Simulation summary

a-InGaZnO₄ at a low density of 5.24 g/cm³, Ga atom (bonded to 4 O; 3.94 Å from the defect) (the higher in coupling of 2 such) at interstitial H (charge +1; as a hydroxyl; nearest metals Zn at 2.7 Å, Zn at 2.7 Å, Zn at 2.7 Å, Zn at 3.5 Å and In at 3.8 Å) | HSE06 on r2SCAN geometries (remark: such values missed their lab check; a learned potential made the glass) | NQCC C_Q for Ga-71: 11.2 MHz